First-principles data

wurtzite beryllium monoxide (P63mc), complex formed by Be-site B and Be-site B, charge 0, atom: B with 3 O at 1.40 to 1.64 Å and 1 B at 1.73 Å, part of the defect by r2SCAN ΔSCF (remark: such values missed their lab check, which had only other elements) → B 1s XPS chemical shift vs. B on the Be site (q = +1) -3.34 eV, initial-state component of the B 1s XPS chemical shift, referenced to boron substituting for beryllium in the +1 charge state -2.90 eV, B 1s XPS shift due to final-state effects (referenced to boron substituting for beryllium in the +1 charge state) -0.44 eV
InN(0001) surface with hydrogen adatoms, reaction NH2(g) + H* → NH3(g) (abstraction by a radical) at a surface In atom, θ_H = 0.75 ML, cell area 1.30 nm² by HSE06-D3(BJ)//r2SCAN+rVV10 (remark: not checked against measurements; its electronic state is in doubt) → net reaction energy including product desorption, from separated reactants to separated products -2.34 eV, energy of the adsorbed products relative to the separated reactants, before desorption -3.86 eV, energy needed to release the adsorbed product into the gas phase 1.52 eV
hydroxylated w-ZnO(0001) with a bridging OH coverage of 5.6 nm⁻², surface O atom (bonded to 2 H and Zn; donating an H bond to F, donating an H bond to O; 0.6 Å above the adsorbate-free surface's top heavy atom) beside reacted ClF3 (split into ClF2 (on O and Zn) and F (on Zn)), adsorbed at a surface density of 0.92 × 10¹⁴ per cm² by r2SCAN on r2SCAN+rVV10 geometries (remark: the slab has an unscreened polarization field; other products may be lower) → initial-state Bader charge of O (no core hole) -1.36 e, Bader charge on O in the core-hole state, including the charge of the hole -0.85 e
clean 2×1-reconstructed diamond(001), neutral As atom on C's site, 1.01 nm² supercell by r2SCAN+rVV10 (remark: a carrier lies partly on the slab's underside; its electronic state is in doubt; the reference's carrier lies at the surface, so it depends on that one's depth) → bond length averaged over all bonds from a second-atomic-layer As atom to the host lattice 1.84 angstrom, mean bond length of As to its host neighbors in the fourth layer below a dimer row 1.75 angstrom, average length of the As–host bonds in the ninth atomic layer 1.76 angstrom
a-InZnO (In:Zn = 2:1), Zn atom (bonded to 4 O at 1.91 to 2.05 Å), quenched, defect-free, sample ID 7 by LAK on r2SCAN geometries (remark: such values missed their lab check; a learned potential made the glass) → ⁶⁷Zn C_Q -13.8 MHz
ordered Hf0.5Zr0.5O2 (Pc), complex formed by Hf-site Ta and O-site C, polar orthorhombic phase, Hf and Zr in alternate (001) planes, charge 0, spin 1/2, on the O site with 2 Hf and 1 Zr at a mean 2.11 Å, about C1 symmetry, nucleus: Zr with 6 O at 2.04 to 2.30 Å and 1 C at 2.26 Å, 2.26 Å from the atom with the most spin by HSE06 (remark: hardly checked against measurements for such a metal; this charge is never the stable one; the isotropic part is numerically unsure by about 3 MHz; the isotropic part lacks core polarization) → zirconium-91 principal hyperfine coupling (smallest in magnitude) 0.81 MHz, ⁹¹Zr hyperfine interaction tensor eigenvalue of second-largest magnitude 4.67 MHz, zirconium-91 principal hyperfine coupling (largest in magnitude) 5.18 MHz
breaking of the Si-O bond in a cluster model of SiO2, SiF3-OSiH3, on reaction with HF in the aqueous phase, 6 additional explicit H₂O, etchant at 1 mol L⁻¹, associative reaction path by LC-ωPBE-D3(BJ)/SMD//B3LYP-D4 (remark: this method missed its lab check; the change with temperature is unreliable; rough, as its top isn't a saddle) → base-10 logarithm of the per-bond Eyring rate in s⁻¹ at 80 °C and an etchant concentration of 1 mol L⁻¹ 6.3
prereaction complex for the ligand exchange Pt(CH2CHCH2)2(g) + AlH3(g) → PtH(CH2CHCH2)(g) + AlH2(CH2CHCH2)(g), calculated as a singlet by r2SCAN-D4//ωB97X-D3(BJ) (remark: not checked against measurements) → enthalpy at 298 K with respect to the infinitely separated reactants -73.5 kJ/mol
wurtzite AlN (P63mc), Li on Al's site next to Mg on Al's site, charge -1, spin 1, about Cs symmetry, nucleus: Mg with 4 N at 2.01 to 2.05 Å, part of the defect, 2.02 Å from the atom with the most spin by HSE06 → ²⁵Mg nuclear quadrupole coupling constant 5.57 MHz, ηQ 0.71, net spin within the atom's Voronoi cell 0.003 electrons, atomic s spin population ρs (PAW sphere) -0.001 electrons, d-orbital spin population in the atom's PAW sphere 0.002 electrons
La- and Ta-codoped o-HfO2 (Pca2₁), La at 6.25% and Ta at 6.25% of the cation sublattice, (001) film, 0% biaxial strain, Hf28La2Ta2O64 SQS cell, homogeneous polarization switching with polar and spacer layers interchanged by PBEsol (remark: not checked against measurements) → polarization switching barrier 55.8 meV per formula unit, energy of the polarization-reversed state with respect to the starting state, for a fixed dopant arrangement -3.4 meV per formula unit, spontaneous polarization Ps (half the switched charge along c) 52.1 μC/cm²
one H2O molecule on free-standing monolayer h-BN with a 13-atom hole (the three rings about one B) whose 9 rim atoms each carry one H by HSE06-D3(BJ) on r2SCAN+rVV10 geometries (remark: r2SCAN+rVV10 missed its lab check on the few such cases measured; partly strain, at r2SCAN+rVV10's lattice constant; only a gas that has settled in a well meets a barrier) → energy of the penetration transition state with respect to the free gas -0.247 eV
OH-terminated α-cristobalite SiO2(101) with 4.9 single Si-OH groups per nm², band of the O-H stretch of weakly hydrogen-bonded OH bonded to Si (the lower in wavenumber of 2 such; one mode per cell) at the reacting site before the step O-HfI3* + H2S → O-HfI2(SH)* + HI (earlier: HfI4 binds at O-H and loses I as HI), 1.6 nm² surface cell by rev-vdW-DF2 (remark: such values missed their lab check in r2SCAN+rVV10) → harmonic normal-mode frequency 3459 1/cm
bare Pt(111) slab, surface Pt atom (bonded to H and 9 Pt; 0.1 Å above the adsorbate-free surface's top heavy atom) beside the adsorbed product of the step NH2* → NH* + H* (earlier: NH2 is adsorbed alone), adsorbed at a surface density of 0.94 × 10¹⁴ per cm² by RPBE ΔSCF on r2SCAN+rVV10 geometries (remark: the program warned about the relaxation's electronic state; the product may have lower forms) → EB(Pt 4f7/2) (EF = 0, calibrated to one experimental line) 71.53 eV, binding energy offset of the platinum 4f7/2 photoemission peak from the substrate's own peak 0.47 eV
second transition state for Zn–S bond cleavage in Zn(OH)(H2O)2-SH (ZnS cluster model) by HF in aqueous solution, 3 further explicit waters, etchant at 1 mol/L, a path on which the metal first binds the new group; at this point: Zn-S breaks by ωB97M-V/SMD//B3LYP-D4 → Zn–S(leaving group) Wiberg bond index 0.05, IAO partial charge of the central Zn 1.56 e, intrinsic atomic orbital (IAO) charge of the departing sulfur -0.82 e
antipolar orthorhombic (Pbca) Hf0.5Zr0.5O2 with Y on 12.5% of the cation sites and F on 6.25% of the anion sites, stress-free, one quasi-random Hf14Zr14Y4O60F4 cell by PBEsol (remark: not checked against measurements) → total energy relative to the ferroelectric orthorhombic phase (Pca21) -9.6 meV per formula unit
a-GaZnO (Ga:Zn = 2:1), O atom (neighbours Ga at 1.81 Å (which has 4 O), Ga at 1.84 Å (4 O), Ga at 1.90 Å (5 O)), melt-quench model no. 1, without defects, 1 eV smearing, energy calibration from the experimental ZnO peak position by LAK with a full core hole on r2SCAN geometries (remark: not checked against measurements; a learned potential made the glass) → X-ray absorption cross-section σ at O K-edge peak 1 of 3 1.16 Mb, absolute height of the 2nd of 3 peaks in the oxygen K-edge absorption spectrum 1.08 Mb, oxygen K-edge X-ray absorption cross section at peak 3 of 3 0.38 Mb
Ni(CH3N(CH3)CH2CHN(CH3)CH3)Cl2 adsorbed on Ni/Si-terminated NiSi(010) (axes b < a < c) by r2SCAN+rVV10//rev-vdW-DF2 (remark: the same calculation in rev-vdW-DF2 missed its lab check; some starts fell apart, so it may be short-lived) → formation energy (reference states: Ni(s), CH4(g), NH3(g), HCl(g), H2(g)) 2.65 eV
O vacancy occupied by a single H atom in amorphous In2O3, 150-atom cells, 0 charge state, H coordinated by three In (1.85, 2.06, 2.34 Å) and 2.38 Å from the closest O by r2SCAN (remark: a learned potential made the glass) → QB(H) -0.47 e
atomic H adsorbed on Ru(10-15) precovered with 2.2 tmm per nm², 1.35 nm² cell, tmm: trimethylenemethane by rev-vdW-DF2 (remark: the layer rearranges into a lower form than its reference; the layer has a lower arrangement that the search missed; the search may have missed a lower arrangement of the layer) → closest H(ads)–Ru(surf) contact 1.81 angstrom
hexagonal lanthanum(III) oxide (P-3m1), La-site Fe, charge +3, spin 2, about C1 symmetry, nucleus: La with 7 O at 2.32 to 2.79 Å, 3.44 Å from the atom with the most spin by HSE06 (remark: this charge is never the stable one; a lower, rearranged state exists) → net spin within the atom's Voronoi cell 0.005 electrons, atomic s spin population ρs (PAW sphere) 0.001 electrons, atomic p spin population ρp (PAW sphere) 0.002 electrons, d-orbital spin population in the atom's PAW sphere 0.001 electrons
monoclinic zirconium oxide (P21/c), Zr-site Re, charge +3, atom: Zr with 7 O at 2.04 to 2.31 Å, 4.0 Å from the defect by r2SCAN → ground-state partial charge on zirconium from Bader analysis 2.68 e, shift in the QTAIM atomic charge of Zr from its value in the defect-free crystal 0.02 e
Si(111) with adsorbed H covering the rest of the surface, band of the bend of SiH bonded to two Cl and Si (2 modes per cell) at the reacting site after the step SiHCl3(g) → SiHCl2* + Cl* (at two neighbouring top atoms (bare Si and bare Si)), 1.2 nm² surface cell by r2SCAN+rVV10 (remark: the product may have lower forms) → lower end of the band's harmonic frequency range 758 1/cm, max. harmonic freq. in the band 780 1/cm, harmonic vibrational wavenumber for light polarised along the surface normal 763 1/cm, harmonic wavenumber for an electric field parallel to the surface 775 1/cm
a shorted capacitor of wurtzite Al0.67Sc0.33N (0001) between W(110) electrodes, 8 cation planes thick, ordered alloy with zigzag chains of the rarer cation, bcc W strained to fit the film, abrupt single-domain model, with 1/3 N added for each outermost cation at its top interface, at the top electrode by RPBE on r2SCAN+rVV10 geometries (remark: the same calculation in r2SCAN+rVV10 missed its lab check; includes any change in the interface's bonding) → ΔΦB for electrons (P away from electrode − P toward electrode) -0.36 eV
cubic diamond (carbon), complex formed by the C self-interstitial and a substitutional Al dopant, charge -2, spin 1/2, about Cs symmetry, nucleus: C with 3 C at 1.40 to 1.43 Å and 1 Al at 1.80 Å, 1.4 Å from the atom with the most spin by PBEsol on HSE06 geometries → ¹³C Fermi contact term a -19.4 MHz, dipolar part of the ¹³C hyperfine interaction, (A∥ − A_iso)/2 -1.70 MHz, net spin within the atom's Voronoi cell 0.006 electrons
N(CH3)4⁺-assisted Si–N cleavage by aqueous OH⁻ in the Si(CH3)(NH2)2-NHSiH3 model of SiCN, reactants plus 3 explicit H2O, preformed etchant complex conc. 1 M, associative mechanism, alt. to lowest path found by ωB97M-V/C-PCM//B3LYP-D4 (remark: this method missed its lab check; ωB97M-V's Si-N barriers are far below those from measured etch rates) → Gibbs free energy of activation ΔG‡ at 25 °C for the greatest climb from the reactants or any previously reached minimum 104.3 kJ/mol
single Ge adatom on Ge(100)-(2×1), with one H on each dimer atom by r2SCAN+rVV10 (remark: this method missed its lab check on barriers) → lowest hopping diffusion barrier 1.102 eV
interstitial C near the polar-face SiO2/4H-SiC interfaces, model 3, interface 1, 4H-SiC(0001) (Si face) against a-SiO2, site 1.3 Å into the SiO2, nearest neighbours 1 O + 1 Si for charge +2 and 1 O + 2 Si for charge -2 by HSE06 (remark: one site in one model; one charge is only metastable; includes a wider rearrangement of the stack; this method missed its lab check; includes rebonding) → vertical transition level for charge +2 to +1 above the VBM of 4H-SiC 1.59 eV, reorganisation energy released in charge state +1 after vertical charge transition from +2 1.71 eV, ΔQ between the relaxed geometries of charge states +2 and +1 5.6 amu^½ Å
zircon-type ZrSiO4, complex formed by Zr-site Y and Si-site P, charge +1, spin 1/2, about Cs symmetry, nucleus: Y with 8 O at 2.20 to 2.50 Å, part of the defect, 2.5 Å from the atom with the most spin by r2SCAN on HSE06 geometries (remark: the isotropic part lacks core polarization) → A_iso(⁸⁹Y) 2.23 MHz, Y-89 axial HFCC b (A∥ = a_iso + 2b) 0.07 MHz
(10-10) LaCl3, reaction La(Me2amd)3* → La vacancy + La(Me2amd)3(g) (Me2amd = N,N'-dimethylacetamidinate) at a top La atom (originally bonded to 8 Cl), 1.96 nm² supercell by HSE06-D3(BJ)//r2SCAN+rVV10 (remark: not checked against measurements; a state may be metastable) → etch product desorption energy 4.26 eV
3C-gallium monophosphide, Ga-site Hf, charge q = -1, electron spin 1, symmetry ≈ C_3v by DD-PBE0 on HSE06 geometries → sum of Ga atomic spin populations 0.50 electrons, sum of Hf atomic spin populations 0.85 electrons, sum of P atomic spin populations 0.65 electrons
a single Pt adatom on Ag(111) under 3% of biaxial compression by transition-state theory on r2SCAN+rVV10 (remark: not checked against measurements; only a scale, as the barrier is under 3 kT) → k_hop per path along the easiest direction (T = 25 °C) 2e+11 s⁻¹, k_hop per path along the easiest direction (T = 100 °C) 2.9e+11 s⁻¹, k_hop per path along the easiest direction (T = 250 °C) 4.5e+11 s⁻¹, k_hop per path along the easiest direction (T = 400 °C) 5.8e+11 s⁻¹
tetragonal hafnium(IV) silicate (HfSiO4) (I41/amd), Hf-site Ti, charge +1, spin 1/2, about C1 symmetry, nucleus: O with 1 Si at 1.67 Å and 1 Hf at 2.13 Å, with the most spin by r2SCAN on HSE06 geometries (remark: in a test radical the isotropic part was over 25% off the all-electron value) → isotropic ¹⁷O hyperfine constant A_iso -77.5 MHz, anisotropic ¹⁷O hyperfine coupling constant b (A∥ = a + 2b) -89.0 MHz